Au₂RbPSe₄ in I222, #23 by GGA-PBEsol → E_f -0.3 eV atom⁻¹
CoCu2 in P-62m by PET-OMat-S (machine-learned potential) → elastic tensor component C44 14.53 GPa, ν_VRH 0.379